First-principles data

formula  symmetry  system  functional  min. optical phonon freq. at Γ (imag. as negative) [cm^-1]
L12 Pd3Sn  Pm-3m  +3% biaxial strain in the (110) plane, other dimensions held  vdW-DF3-opt1  89.68
Ca4BiSe2I  I4/mmm  on the lattice of Ca4BiTe2I  DFT (PBEsol)  31.24
Ta<sub>3</sub>Mn<sub>3</sub>Ir<sub>3</sub>Al<sub>2</sub>Tl  Imm2  biaxial ε<sub>∥</sub> = -1.5%, (001) plane  PET-OMat-S (machine-learned potential)  95.27
Sn2Si3C4Ge  P3m1  -0.5% uniaxial strain along [11-20]  PET-MAD-S 1.6 (machine-learned potential)  75.99